{"compound": "ordered GaTe0.125Se0.375S0.5", "system": "2D form", "method": "DFT-HSE06", "remark": "doubtful: it includes the strain energy of another functional's geometry", "energy of mixing from Ga2SeS and Ga2TeS as such sheets [meV/atom]": -0.636}
{"compound": "ordered GaTe0.25Se0.25S0.5", "system": "2D form", "method": "DFT-r2SCAN", "remark": "doubtful: the cell and its end members may not have kept one structure", "energy of mixing from Ga2SeS and Ga2TeS as such sheets [meV/atom]": -0.041}
{"compound": "Ga6Te2SeS3", "system": "2D form", "method": "PET-OMAD-S (machine-learned potential)", "remark": "doubtful: the cell and its end members may not have kept one structure", "energy of mixing from Ga2SeS and Ga2TeS as such sheets [meV/atom]": -2.581}